First-principles data

Formula & Symmetry & System & Theory & Remark & Result \\
\hline
bare Cu(111) & - & reaction Ru(tmm)(CO)3 → Ru(tmm)(CO)2* + CO* (Ru(tmm)(CO)3 = tricarbonyl(trimethylenemethane)ruthenium) at a full inhibitor layer of 2,2,6,6-tetramethyl-3,5-heptanedione (enol) (bound by Hthd → C11H19O2* + ½ H2; 1.3 per nm²), less one molecule per cell,, 1.48 nm² cell, gas at 10 Pa & transition-state theory on rev-vdW-DF2//r2SCAN+rVV10 & not checked against measurements; an unconfirmed saddle; the inhibitors move aside, over an unknown barrier; the product can fall back, so it assumes a further step that takes 1 s; with estimated vibrations & log10(r_net / s⁻¹) per site at 150 °C, competing reactions neglected 0.6; log10(r_net / s⁻¹) per site at 250 °C, competing reactions neglected -2.0; log10(r_net / s⁻¹) per site at 350 °C, competing reactions neglected -3.8 \\
hydrogen-covered silicon (110) surface & - & neutral S atom on Si's site, surface supercell of 1.25 nm² & r2SCAN+rVV10 & this method missed its lab check; includes a rearrangement of the surface & segregation energy from the 6th layer to the outermost layer, negative when segregation is favoured -0.44 eV \\
amorphous In-Zn-O with In:Zn = 5:1 & - & O atom (bonded to 3 In and 1 Zn at 1.95 to 2.47 Å), defect-free, melt-quenched sample 1 & r2SCAN with semicore states & such values missed their lab check; a learned potential made the glass & ¹⁷O quadrupole coupling constant (C_Q) -3.11 MHz \\
non-crystalline InGaZnO4 formed by cooling at 3 kelvin per picosecond & - & Ga atom (bonded to 4 O at 1.84 to 1.93 Å) (the lower in coupling of 2 such), defect-free, melt-quenched sample 4 & DFT (r2SCAN) & such values missed their lab check; a learned potential made the glass & ⁷¹Ga NMR quadrupolar coupling parameter C_Q -15.9 MHz; EFG asymmetry parameter η 0.74 \\
bare Ag(111) surface & - & ordered monolayer of the thiol C6H6S (R-SH → RS* + ½ H2, R = phenyl), 2-molecule cell, 3.97 molecules/nm² & BEEF-vdW on rev-vdW-DF2 geometries & not checked against measurements & work function of the bare surface 4.67 eV \\
non-crystalline Ga2O3 & - & O atom (neighbours Ga at 1.84 Å (which has 5 O), Ga at 1.93 Å (6 O), Ga at 2.12 Å (5 O), Ga at 2.15 Å (5 O)), pristine, quenched model 1, 1 eV broadening, energies calibrated against the measured ZnO peak & r2SCAN with a full core hole & such values missed their lab check; a learned potential made the glass & oxygen K-edge photoabsorption onset (defined by σ reaching 0.25 Mb) 533.03 eV; O K-edge absorption centroid position in the 528–548 eV window 538.91 eV; E_peak (O K-edge XAS, peak 1 of 4) 534.7 eV; position of the 2nd of 4 oxygen K-edge absorption peaks 538.8 eV; O K-edge absorption peak energy (3rd of 4 peaks) 540.5 eV; 4th peak energy in O K-XANES (of 4 peaks) 542.8 eV \\
a shorted capacitor of wurtzite AlN (0001) between Pt(111) electrodes & - & 16 cation planes thick, fcc Pt strained to fit the film, abrupt single-domain model & LDA on r2SCAN+rVV10 geometries & the same calculation in r2SCAN+rVV10 missed its lab check; an electrode reconstructed; includes any change in the interface's bonding & Φn(P away from electrode) − Φn(P toward electrode) 0.05 eV \\
LaF3 in its bulk form & P-3c1 & etch reaction LaF3(s) + Hhfac(g) → LaF2(hfac)(g) + HF(g) & HSE06-D3(BJ)//r2SCAN+rVV10 & only r2SCAN+rVV10 has a lab check's verdict & overall ΔE per removed atom 3.83 eV \\
gas-phase dissociative ionization e⁻ + SnMe2(SiH3) → SnMe2⁺ + SiH3 + 2 e⁻ & - & - & r2SCAN-D4//ωB97X-D3(BJ) & not checked against measurements & thermochemical reaction threshold ΔE(0 K) 9.21 eV \\
HZO (HfZrO4) & Pc & substitutional Si impurity at the Hf site neighboring an interstitial H atom, polar orthorhombic phase, Hf and Zr in alternate (001) planes, charge -1, atom: O with 1 Hf at 2.07 Å and 2 Zr at 2.07 to 2.15 Å, 2.2 Å from the defect & r2SCAN ΔSCF & such values missed their lab check & O 1s core-level shift relative to the same site in the perfect crystal -0.89 eV; O 1s core-level shift with respect to the site-averaged pristine bulk value -0.67 eV; initial-state O 1s binding-energy shift with respect to the corresponding site in the pristine crystal -0.80 eV; final-state contribution to the O 1s core-level shift relative to the same site in the perfect crystal -0.09 eV \\
gaseous SiCl2(OH2) & - & name: aquadichlorosilicon & binary-encounter-Bethe (BEB) theory on Hartree-Fock orbitals with an ωB97M-V threshold & not checked against measurements & electron-impact ionisation rate coefficient for Maxwellian electrons at kT = 2 eV 3.7e-16 m³/s; electron-impact ionisation rate coefficient for Maxwellian electrons at kT = 3 eV 2.8e-15 m³/s; electron-impact ionisation rate coefficient for Maxwellian electrons at kT = 5 eV 1.7e-14 m³/s; electron-impact ionisation rate coefficient for Maxwellian electrons at kT = 10 eV 8.5e-14 m³/s \\
Ga–O bond cleavage in Ga(OH)F(H2O)-OGa(OH)2(H2O) (a cluster model of Ga2O3) by F⁻ in aqueous solution & - & 3 added explicit waters, c(etchant) = 1 mol/L, via initial addition of the new group to the metal & r2SCAN-D4/SMD//B3LYP-D4 & this method missed its lab check; the change with temperature is unreliable; the metal has fewer neighbors than in many solids, so may react far more easily than its film; the metal may hold too few waters; ωB97M-V's barriers on metals are below measured ones; forms with a further bridge, which can be much lower, were left out & common logarithm of the transition-state theory (TST) rate per bond per second in 1 molar etchant at 80 °C 9.2 \\
CH3OH on Ru/Si-terminated RuSi(110) (CsCl prototype) & - & - & rev-vdW-DF2 & this method missed its lab check on binding energies & harmonic ΔG_ads at 200 °C, 10 Pa 0.60 eV; harmonic ΔG_ads at 300 °C, 10 Pa 0.83 eV; harmonic ΔG_ads at 400 °C, 10 Pa 1.06 eV \\
neutral Ca atom interacting with a neutral Kr atom in vacuum & - & most stable electronic state found, E = 0 for the dissociated atoms & scalar-relativistic PBE0 & not checked against measurements & interatomic potential energy U(r) at r = 3.25 Å 0.200 eV; interatomic potential energy U(r) at r = 3.5 Å 0.116 eV; interatomic potential energy U(r) at r = 3.75 Å 0.062 eV; interatomic potential energy U(r) at r = 4 Å 0.029 eV \\
1,3-cyclohexadiene on the Co(0001) surface & - & chd: 1,3-cyclohexadiene & detailed balance with unit sticking on r2SCAN+rVV10//rev-vdW-DF2 & the same calculation in rev-vdW-DF2 missed its lab check on binding energies & log10 of the rate constant for desorption in s⁻¹ at 200 °C -2.4; log10 of the rate constant for desorption in s⁻¹ at 300 °C 1.1; log10 of the rate constant for desorption in s⁻¹ at 400 °C 3.6 \\
180-degree domain wall lying in (100) in ferroelectric Pca21 HfO2 & - & with the tetragonal pattern reversed and the polar layers in register, at +2% biaxial strain across the polar axis & HSE06 on r2SCAN+rVV10 geometries & not checked against measurements & domain wall energy per unit area 410.3 mJ/m²; DW motion barrier, whole wall one step, O crossing the cation plane 27.8 mJ/m² \\
β-Si3N4 (0001) facet functionalized with NH2 at 6.0/nm² and NH at 6.0/nm² & - & F atom (bonded to W; one of 6 alike) of intact adsorbed WF6, surface coverage 0.67 nm⁻² & r2SCAN+rVV10 & - & F-W bond distance 1.88 Å; height relative to the topmost heavy atom of the surface before adsorption 1.5 Å \\
hydroxyl-covered (0001) face of alpha-Al2O3 with 15.3 bridged OH groups/nm² & - & loss peak (mostly the O-H stretch of weakly hydrogen-bonded OH bonded to two Al) in the infrared difference spectrum (after less before, reacting groups only, field normal to the surface, 20 cm-1 line width) of the step O-H* + O-HfCl3* → (O)2HfCl2* + HCl (earlier: HfCl4 binds at O-H and loses Cl as HCl), simulation cell of 1.4 nm² & r2SCAN+rVV10 & such values missed their lab check in r2SCAN+rVV10; the product may have lower forms & band position (harmonic approximation) 3734 cm^-1 \\
pristine (100) facet of TiN & - & recoil ejection of N from the surface, topmost N, bonded to 5 Ti atoms of the slab, initial velocity along the outward normal, 0.71 nm² supercell, T = 0 K & r2SCAN+rVV10 on r2SCAN geometries & not checked against measurements & energy cost of removing a neutral nitrogen atom with all atomic positions fixed 8.49 eV \\
4H-silicon carbide & P63mc & substitutional Cr impurity at the Si site, 4H polytype, charge 0, spin 1, on the quasi-cubic site of Si, about C3v symmetry, nucleus: C with 4 Si at 1.88 to 1.89 Å, 3.64 Å from the atom with the most spin, mean of 6 alike & hybrid DFT (HSE06) & - & smallest-magnitude principal component of the carbon-13 HFC tensor -0.13 MHz; middle principal component of the carbon-13 HFC tensor (ordered by magnitude) -0.23 MHz; largest-magnitude principal value of the ¹³C hyperfine tensor 1.22 MHz; core contribution to A_iso(¹³C) 0.02 MHz \\
Ta5As4 & I4/m & structure optimized with r2SCAN & PBEsol + Boltzmann transport with a constant relaxation time & the same calculation in r2SCAN missed its lab check on Hall coefficients for a constant mean free path; so anisotropic that a polycrystal's value can lie far from the mean & low-field ordinary Hall constant at 295 K for a field applied along the a direction (positive if hole-like) 3.12 ×10⁻¹⁰ m³/C; ordinary weak-field Hall coefficient at 295 K with the field along the c axis (negative for electron-like carriers) -32.5 ×10⁻¹⁰ m³/C; direction-averaged initial slope dρ_H/dB of the ordinary Hall resistivity at 295 K (negative if electron-like) -8.77 ×10⁻¹⁰ m³/C \\
aqueous cleavage of the Si-O bond of Si(C2H5)(OH)2-OSiH3 (a cluster model of a low-k film or a silane's monolayer) by HF with H3O⁺ & - & 1 M pre-complexed etchant, +3 explicit H2O, associative route & ωB97M-V/SMD//B3LYP-D4 & this method missed its lab check & overall free-energy barrier ΔG‡ (25 °C, largest climb from the reactants or any earlier minimum) 63.4 kJ/mol; log10 of the Eyring rate constant per bond (s⁻¹) at 25 °C and 1 M preassociated etchant 1.7 \\
interstitial H near the Si(111)/SiO2 interface & - & 0.1 Å from interface 2 in a-SiO2, bonded to 2 Si for q = +1 and to 1 Si for q = -1 & hybrid DFT (HSE06) & one site in one model; a metastable level; this method missed its lab check & +1/0 CTL with respect to the VBM of Si 0.94 eV; depth of the (+1/0) transition level below the Si conduction band edge 0.19 eV; +1/0 trap level above the valence band edge of amorphous SiO2 4.58 eV; energy from the +1/0 transition level up to the amorphous SiO2 CBM 2.89 eV; 0/-1 CTL with respect to the VBM of Si 0.85 eV; depth of the (0/-1) transition level below the Si conduction band edge 0.27 eV \\
zircon-type ZrSiO4 & - & Si monovacancy, charge -3, spin 1/2, about Cs symmetry, nucleus: O with 2 Zr at 2.06 to 2.15 Å and 1 O at 2.23 Å, with the most spin & r2SCAN on HSE06 geometries & this charge is never the stable one & ¹⁷O quadrupole coupling constant -14.0 MHz; integrated spin magnetization in the atom's Voronoi volume 0.842 electrons \\
gas-phase dissociative ionization e⁻ + GaMe2(dmp) → GaMe2 + dmp⁺ (rearranged) + 2 e⁻ & - & dmp: 3-dimethylaminopropyl & B2GP-PLYP-D3(BJ)//ωB97X-D3(BJ) & not checked against measurements & thermochemical reaction threshold ΔE(0 K) 8.79 eV \\
Rh2As & Fm-3m & structure optimized with r2SCAN & hybrid DFT (HSE06) & - & specific Sharvin conductance, (001) plane 0.745 ×10¹⁵ S/m²; specific Sharvin conductance, (110) plane 0.710 ×10¹⁵ S/m²; specific Sharvin conductance, (111) plane 0.724 ×10¹⁵ S/m² \\
gas-phase dissociation SnH2(thf)⁻ (in loosely held pieces) → SnH2⁻ + THF & - & thf: tetrahydrofuran & ωB97M-V//ωB97X-D3(BJ) & not checked against measurements & E_diss at 0 K 0.30 eV \\
clean W(110) surface & - & O atom (bonded to H and C, and to W of the surface) of intact adsorbed acetic acid, surface coverage 0.88 nm⁻² & r2SCAN on r2SCAN+rVV10 geometries & at best metastable, as a reacted form is lower & initial-state Bader charge of O (no core hole) -1.23 e; final-state Bader charge of O, including the core-hole charge -0.82 e; adsorbate Bader electron gain in the core-hole state (overstates charge transfer) 0.52 \\
amorphous In-Ga-Zn-O (In:Ga:Zn = 1:4:1) & - & O atom (bonded to 3 Ga; 2.75 Å from the defect) at an O vacancy (charge +2; the missing O was bonded to 1 In and 2 Ga; nearest metals Ga at 2.1 Å, Ga at 2.3 Å, Ga at 2.5 Å, In at 2.9 Å and Ga at 2.9 Å) & LAK on r2SCAN geometries & such values missed their lab check; a learned potential made the glass & ¹⁷O quadrupole coupling constant (C_Q) 5.46 MHz \\
C(C)CCCCHCH ring adsorbed on Ru(10-15) & - & - & r2SCAN+rVV10//rev-vdW-DF2 & the same calculation in rev-vdW-DF2 missed its lab check & formation energy w.r.t. CH4(g) + H2(g) 8.71 eV \\
N out-diffusion at the Mo(111) surface & - & absorbed N (up to 2.15 Å deep) to adsorbed, each in its lowest-energy site, 1.9 atoms/nm² & BEEF-vdW on rescaled rev-vdW-DF2 geometries & - & overall classical barrier height (ZPE excluded) 1.26 eV \\
the gas-phase reaction BH2Ph → BH + C6H6 & - & - & PBE0-D3(BJ) & not checked against measurements & heat of reaction at 298 K (ΔH, negative if exothermic) 401.7 kJ/mol; molar reaction entropy Δ_rS_m at 298 K and 1 bar 127 J/(mol K) \\